Computed values

Zr₅AlSn₃ intermetallic in P6₃/mcm by r²SCAN -> magnetic moment 0.00 μB per atom
SrTcGe (strontium technetium germanide) in P4/nmm by r²SCAN -> density 5.70 g/cm³, energy above competing phases 168 meV/atom, cohesive energy 4.29 eV/atom, states at Fermi level 0.48 per eV per atom
ZnAgSi₃As₅ in P1 by HSE06 -> calculated band gap 1.40 eV
TiOF₂ in I4₁ by r²SCAN -> formation energy -3.43 eV per atom
LuSbO4 in C2/c by HSE06 -> calculated band gap 3.95 eV
Cs3Mn2O8 in R-3m by r²SCAN -> density 4.13 g/cm³, energy above competing phases -14 meV/atom, cohesive energy 4.15 eV/atom, states at Fermi level 0.58 per eV per atom
Cs₂NaP (cesium sodium phosphide) in R3m by r2SCAN+rVV10 -> magnetic moment 0.00 μB per atom
Ru₂SmSiP in P4/mmm, NM calculation by GGA-PBE -> formation energy -1.00 eV per atom
RhPtCd₂H₂ (rhodium platinum cadmium hydride) in P4/mmm by r²SCAN -> density 11.65 g/cm³, cohesive energy 3.15 eV/atom, states at Fermi level 0.21 per eV per atom
Mn₄NCl₅ in C222 by r2SCAN+U+rVV10 -> formation energy -1.23 eV per atom
CsKZnTe2 in I4mm by HSE06 -> calculated least direct gap 2.64 eV
AgLiB₂O₄ in P1̄ by r2SCAN+rVV10 -> density 4.00 g/cm³, energy above competing phases 86 meV/atom, cohesive energy 5.67 eV/atom